Calculated properties

| formula | symmetry | case | functional | result |
|---|---|---|---|---|
| tetragonal Bi1 Ga1 Pt2 Zr2 | I-42d, #122 | - | r2SCAN | density 11.04 g cm⁻³; ⟨d_NN⟩ 2.685 Å; unit cell dimension a 6.359 Å; length of lattice vector c 12.67 Å; average of the 4 shortest interatomic distances from the Bi site 2.809 Å |
| orthorhombic Cl3 Na2 Tl1 | Immm, #71 | - | r2SCAN | density 3.756 g cm⁻³; ⟨d_NN⟩ 2.827 Å; unit cell dimension a 4.079 Å; unit-cell edge length b 6.090 Å; length of lattice vector c 12.70 Å; average of the 6 shortest interatomic distances from the Na site 2.911 Å |
| orthorhombic Al2 Cu1 Mo1 | Pmmm, #47 | - | r2SCAN | density 6.290 g cm⁻³; ⟨d_NN⟩ 2.648 Å; unit cell dimension a 2.781 Å; unit-cell edge length b 3.489 Å; length of lattice vector c 5.807 Å; average of the 12 shortest interatomic distances from the Al site 2.722 Å |
| tetragonal Au3 Fe1 | I4/mmm, #139 | - | r2SCAN | density 16.29 g cm⁻³; ⟨d_NN⟩ 2.830 Å; unit cell dimension a 4.002 Å; length of lattice vector c 8.233 Å; average of the 12 shortest interatomic distances from the Au site 2.857 Å |
| orthorhombic Ge1 Mg1 O5 Zn3 | Imm2, #44 | - | r2SCAN | density 4.908 g cm⁻³; ⟨d_NN⟩ 1.996 Å; unit cell dimension a 3.273 Å; unit-cell edge length b 3.282 Å; length of lattice vector c 23.50 Å; average of the 4 shortest interatomic distances from the Ge site 2.188 Å |
| tetragonal C1 Cr4 N3 Ti4 | I4mm, #107 | - | r2SCAN | density 6.019 g cm⁻³; ⟨d_NN⟩ 1.991 Å; unit cell dimension a 4.215 Å; length of lattice vector c 14.08 Å; average nearest-neighbor distance around N (CN = 6) 2.077 Å; average nearest-neighbor distance around C (CN = 6) 2.080 Å |
| Pt3Si2 | P-3m1 | - | r2SCAN | density 13.30 g cm⁻³; ⟨d_NN⟩ 2.457 Å; unit cell dimension a 4.098 Å; length of lattice vector c 5.509 Å; mean radius of the first coordination shell around the platinum site 2.865 Å |
| A15 V3Ge | - | +2.4% uniaxial strain along [110] | r2SCAN | density 6.998 g cm⁻³; ⟨d_NN⟩ 2.429 Å; min. Ge–1NN distance 2.643 Å; maximum first-shell Ge–neighbour separation r_max 2.665 Å; ⟨ε_⊥⟩ -0.835 % |